Simulation summary

crystal, symmetry, theory, remark, ΔE_mix vs. Cmc21 Al₄CO₄ and Cmc21 Al₄CS₄ [meV per atom]
Al₈C₂S₅O₃, P1, r2SCAN, doubtful: the cell and its end members may not have kept one structure, 81.30
Al₈C₂S₇O, Cm, MACE-MPA-0 (machine-learned potential), doubtful: the cell and its end members may not have kept one structure, 73.79
Al₈C₂S₃O₅, P1, HSE06, -, 99.61